First-principles data

Na3Al3Ga2N6 (P-6, No. 174)
functional: SevenNet-l3i5 (machine-learned potential)
lowest optical phonon at the zone centre (negative if imaginary): -297.4 cm⁻¹

MnAu5 (Pmmn), +1.2% biaxial strain in the (100) plane
functional: DFT-PBEsol
density of states within about 0.4 eV of the Fermi level: 0.387 states/eV per atom
spin polarisation near the Fermi level: -27.30 %
largest spin moment on one atom: 3.962 μB
energy relative to the unstrained cell: 1.157 meV/atom
mean in-plane stress, positive in tension: 1.146 GPa